Computed values

According to r2SCAN-D4//ωB97X-D3(BJ), the gas-phase dissociative ionization e⁻ + SeH(OtBu) → Se(OtBu) + H⁺ + 2 e⁻ (remark: not checked against measurements) has a thermodynamic threshold energy at 0 K of 16.46 eV. According to ωB97M-V//ωB97X-D3(BJ), the polar dissociation of an isolated TeHI molecule to TeI⁺ and H⁻ by electron impact (remark: not checked against measurements) has a thermodynamic threshold energy at 0 K of 10.22 eV. According to B2GP-PLYP-D3(BJ)//ωB97X-D3(BJ), the gas-phase dissociative ionization e⁻ + Se(iPr)Cl → SeCl⁺ + iPr + 2 e⁻ (remark: not checked against measurements) has a thermodynamic threshold energy at 0 K of 11.80 eV. According to r2SCAN-D4//ωB97X-D3(BJ), the gas-phase electron-impact dissociative ionization PbI2 + e⁻ → I⁺ + PbI + 2e⁻ (remark: not checked against measurements) has a thermodynamic threshold energy at 0 K of 12.73 eV. According to r2SCAN-D4//ωB97X-D3(BJ), dissociative ionization of gaseous Pd(PF3)3 by electron impact to give Pd(PF3)2 + PF3⁺ + 2 e⁻ (remark: not checked against measurements) has a thermodynamic threshold energy at 0 K of 12.16 eV. At the B2GP-PLYP-D3(BJ)//ωB97X-D3(BJ) level, the gas-phase dissociative electron attachment e⁻ + SiCl4(NHMe2) → SiCl3(NHMe2)⁻ (as loosely held pieces) + Cl (remark: not checked against measurements) shows a thermodynamic threshold energy at 0 K of 1.48 eV. According to ωB97M-V//ωB97X-D3(BJ), electron-induced heterolytic cleavage of an isolated Si2Cl6 molecule into SiCl3⁺ and SiCl3⁻ ions (remark: not checked against measurements) has a thermodynamic threshold energy at 0 K of 8.08 eV. According to PBE0-D3(BJ)//ωB97X-D3(BJ), the gas-phase dissociative electron attachment e⁻ + YCl2(SMe) → YCl(SMe)⁻ + Cl (remark: not checked against measurements) has a thermodynamic threshold energy at 0 K of 4.12 eV.